Computed values

TPSSh run on Al5GaSbAs5 (P3m1), biaxially strained by -4.5% in the (0001) plane finished: calculated direct band gap = 0.920 eV, E(ε) − E(0) = 51.89 meV atom⁻¹, half-trace of the in-plane stress tensor (compression negative) = -8.113 GPa